compound, symmetry, method, calculated Eg [eV]
monoclinic Ba4Sr3O2(O2)5, "C2/c, monoclinic", HSE06, 3.66